[transition-state theory on rev-vdW-DF2//r2SCAN+rVV10 (no better than guessing on published processes)] bare Ru(0001) versus methylated amorphous SiO2 (a model of SiOCH), with 2.8 Si-CH3 and 1.4 OH per nm², initial uptake of (1,3-cyclohexadiene)(p-cymene)ruthenium after the inhibitor aniline (100 Pa; a layer with a one-molecule gap in each cell wherever it stays), precursor at 10 Pa (remark: this method missed its lab check on sticking probabilities; first steps on ideal surfaces, not a film's selectivity; one patch of a glass that a learned potential made; the limits are for a further step that takes 1 s or no time; the slab may have a lower form; this approach missed its lab check on selectivity; uptake on Ru(0001) may be too high; uptake on SiOCH is rough): lower bound on log10 of the ratio of uptake rates, Ru(0001) to SiOCH, at 150 °C = 9.8, lower bound on log10 of the ratio of uptake rates, Ru(0001) to SiOCH, at 250 °C = 9.3, lower bound on log10 of the ratio of uptake rates, Ru(0001) to SiOCH, at 350 °C = 9.0, upper estimate of log10 of the uptake rate on Ru(0001) relative to SiOCH at 150 °C = 16.1, upper estimate of log10 of the uptake rate on Ru(0001) relative to SiOCH at 250 °C = 16.9, upper estimate of log10 of the uptake rate on Ru(0001) relative to SiOCH at 350 °C = 17.4